LDA gives Nb2VCuAu (I4mm) (remark: doubtful: it includes the strain energy of another functional's geometry) an excess enthalpy over a mechanical mixture of I4/mmm Nb2VAu2 and I4/mmm Nb2VCu2 of -21.66 meV atom⁻¹.